Task: estimate the LAK on r2SCAN geometries result for an In atom (bonded to 5 O; 3.68 Å from the defect) at interstitial H (charge +1; as a hydroxyl; nearest metals In at 2.5 Å, In at 2.6 Å, In at 2.7 Å, In at 2.8 Å and In at 3.0 Å) in amorphous In2O3 (a-In2O3) (remark: such values missed their lab check, which had only other elements; a learned potential made the glass).
Answer: quadrupole coupling C_Q of ¹¹⁵In 163 MHz

Q: What does DFT-r2SCAN give for an In atom (bonded to 6 O at 2.07 to 2.57 Å) in low-density amorphous structure of InGaZnO4 at 4.75 grams per cubic centimetre (quenched, defect-free, sample ID 7) (remark: such values missed their lab check, which had only other elements; a learned potential made the glass)?
A: The quadrupole coupling C_Q of ¹¹⁵In is 237 MHz and the field-gradient asymmetry η is 0.71.

Q: What does LAK on r2SCAN geometries give for an In atom (bonded to 5 O; 2.64 Å from the defect) at an O vacancy (charge +2; the missing O was bonded to 4 In; nearest metals In at 2.2 Å, In at 2.5 Å, In at 2.6 Å, In at 2.6 Å and In at 3.7 Å) in amorphous In-Ga-Zn-O (In:Ga:Zn = 10:1:1) (remark: such values missed their lab check, which had only other elements; a learned potential made the glass; the sign means little, as η is near 1)?
A: The quadrupole coupling C_Q of ¹¹⁵In is -237 MHz.

Q: What does LAK on r2SCAN geometries give for an In atom (bonded to 5 O; 3.08 Å from the defect) at interstitial H (charge -1; as H on metal; nearest metals Zn at 1.7 Å, Zn at 1.7 Å, Ga at 2.8 Å, Zn at 3.0 Å and In at 3.1 Å) in amorphous In-Ga-Zn-O (In:Ga:Zn = 5:1:6) (remark: such values missed their lab check, which had only other elements; a learned potential made the glass; usually not the lowest form at this charge)?
A: The quadrupole coupling C_Q of ¹¹⁵In is -197 MHz.

Q: What does HSE06 on r2SCAN geometries give for an In atom (bonded to 5 O; 3.79 Å from the defect) at an O vacancy holding one H (charge +1; as H on metal; the missing O was bonded to 1 Ga and 2 Zn; nearest metals Zn at 1.7 Å, Zn at 1.8 Å, Ga at 2.6 Å, Zn at 3.1 Å and Ga at 3.2 Å) in amorphous In-Ga-Zn-O (In:Ga:Zn = 1:1:2) (remark: such values missed their lab check, which had only other elements; a learned potential made the glass)?
A: The quadrupole coupling C_Q of ¹¹⁵In is -318 MHz.

Task: estimate the DFT-r2SCAN result for an In atom (bonded to 5 O; 3.40 Å from the defect) at interstitial H (charge -1; as a hydroxyl; nearest metals Ga at 2.2 Å, Zn at 2.2 Å, Ga at 2.5 Å, Zn at 2.6 Å and In at 3.1 Å) in amorphous In-Ga-Zn-O (In:Ga:Zn = 4:2:3) (remark: such values missed their lab check, which had only other elements; a learned potential made the glass; metals trap two of the electrons, and in HSE06 such forms are almost never as stable as charge +1; includes a lasting rearrangement of the glass).
Answer: quadrupole coupling C_Q of ¹¹⁵In -295 MHz and field-gradient asymmetry η 0.77

Q: What does DFT-r2SCAN give for an In atom (neighbours O at 2.08, 2.12, 2.14, 2.21 and 2.28 Å; nearest metal Zn at 3.05 Å; 3.85 Å from the defect) at interstitial H (charge +1; as a hydroxyl; nearest metals Ga at 2.3 Å, Zn at 2.4 Å, Ga at 2.5 Å, Ga at 2.9 Å and In at 3.3 Å) in amorphous In-Ga-Zn-O (In:Ga:Zn = 2:1:2) (remark: such values missed their lab check, which had only other elements; a learned potential made the glass; includes a lasting rearrangement of the glass)?
A: The quadrupole coupling C_Q of ¹¹⁵In is -159 MHz and the field-gradient asymmetry η is 0.75.

Q: What does LAK on r2SCAN geometries give for an In atom (bonded to 5 O; 3.89 Å from the defect) at an O vacancy holding one H (charge -1; as H on metal; the missing O was bonded to 4 In; nearest metals In at 2.0 Å, In at 2.1 Å, In at 2.2 Å, In at 2.8 Å and Ga at 3.3 Å) in amorphous oxide of In and Ga in the atomic ratio 1:2 (remark: such values missed their lab check, which had only other elements; a learned potential made the glass; metals trap two of the electrons, and in HSE06 such forms are almost never as stable as charge +1)?
A: The quadrupole coupling C_Q of ¹¹⁵In is -135 MHz.

Task: estimate the LAK on r2SCAN geometries result for an In atom (neighbours O at 2.09, 2.17, 2.21, 2.31 and 2.32 Å; H at 1.86 Å; nearest metal Ga at 2.91 Å; 1.86 Å from the defect) at interstitial H (charge -1; as H on metal; nearest metals In at 1.9 Å, In at 2.0 Å, Zn at 2.8 Å, In at 2.9 Å and Ga at 3.2 Å) in amorphous In-Ga-Zn-O (In:Ga:Zn = 1:4:1) (remark: such values missed their lab check, which had only other elements; a learned potential made the glass; usually not the lowest form at this charge; the sign means little, as η is near 1).
Answer: quadrupole coupling C_Q of ¹¹⁵In -207 MHz and field-gradient asymmetry η 0.91

Q: What does HSE06 on r2SCAN geometries give for an In atom (bonded to 6 O; 3.62 Å from the defect) at an O vacancy holding one H (charge -1; as H on metal; the missing O was bonded to 3 In and 1 Ga; nearest metals Ga at 1.3 Å, In at 1.7 Å, In at 2.6 Å, In at 2.6 Å and In at 3.7 Å) in amorphous oxide of In and Ga in the atomic ratio 3:1 (remark: such values missed their lab check, which had only other elements; a learned potential made the glass; metals trap two of the electrons, and in HSE06 such forms are almost never as stable as charge +1)?
A: The quadrupole coupling C_Q of ¹¹⁵In is -129 MHz.

Q: What does DFT-r2SCAN give for an In atom (with a share of the trapped electrons; neighbours O at 2.16, 2.16, 2.24 and 2.48 Å; nearest metal In at 2.73 Å; 2.77 Å from the defect) at interstitial H (charge -1; as a hydroxyl; nearest metals In at 2.7 Å, In at 2.8 Å, In at 2.9 Å, Ga at 2.9 Å and Ga at 2.9 Å) in amorphous In-Ga-Zn oxide (In:Ga:Zn = 2:1:1) (remark: such values missed their lab check, which had only other elements; a learned potential made the glass; metals trap two of the electrons, and in HSE06 such forms are almost never as stable as charge +1; includes a lasting rearrangement of the glass)?
A: The quadrupole coupling C_Q of ¹¹⁵In is 519 MHz and the field-gradient asymmetry η is 0.37.

Task: estimate the LAK on r2SCAN geometries result for an In atom (bonded to 5 O; 2.54 Å from the defect) at interstitial H (charge -1; as a hydroxyl; nearest metals In at 2.4 Å, In at 2.5 Å, In at 2.9 Å, Ga at 2.9 Å and Ga at 3.3 Å) in amorphous In-Ga-Zn-O (In:Ga:Zn = 3:1:1) (remark: such values missed their lab check, which had only other elements; a learned potential made the glass; metals trap two of the electrons, and in HSE06 such forms are almost never as stable as charge +1).
Answer: quadrupole coupling C_Q of ¹¹⁵In 401 MHz

Q: What does LAK on r2SCAN geometries give for an In atom (neighbours O at 2.11, 2.16, 2.26, 2.30 and 2.38 Å; H at 1.86 Å; nearest metal Zn at 3.18 Å; 1.86 Å from the defect) at an O vacancy holding one H (charge +1; as H on metal; the missing O was bonded to 4 In; nearest metals In at 2.1 Å, In at 2.2 Å, In at 2.8 Å, Zn at 3.2 Å and In at 3.2 Å) in amorphous oxide of In and Zn in the atomic ratio 1:1 (remark: such values missed their lab check, which had only other elements; a learned potential made the glass; includes a lasting rearrangement of the glass)?
A: The quadrupole coupling C_Q of ¹¹⁵In is -248 MHz and the field-gradient asymmetry η is 0.77.

Q: What does DFT-r2SCAN give for an In atom (bonded to 6 O; 3.02 Å from the defect) at interstitial H (charge -1; as H on metal; nearest metals Zn at 1.7 Å, In at 2.3 Å, In at 2.4 Å, In at 2.5 Å and In at 3.0 Å) in amorphous In-Ga-Zn oxide (In:Ga:Zn = 4:1:1) (remark: such values missed their lab check, which had only other elements; a learned potential made the glass; usually not the lowest form at this charge; includes a lasting rearrangement of the glass; the sign means little, as η is near 1)?
A: The quadrupole coupling C_Q of ¹¹⁵In is -115 MHz and the field-gradient asymmetry η is 0.92.